At the B3LYP-D4/C-PCM with no outer waters level, the aqueous [Zr(C6H5O3)(OH)3(H2O)] complex (distorted octahedral, singlet, ligand bound by 1 carbonyl O and 1 phenolic O; ligand, in any protonation state: maltolate) shows a bond length from Zr to the phenolic O of the ligand of 2.143 Å, a bond length from Zr to the ligand's carbonyl O of 2.268 Å, a shortest Zr–OH bond length of 2.009 Å, a longest Zr–O(hydroxide) bond length of 2.020 Å and a length of the Zr–O(aqua) bond of 2.387 Å.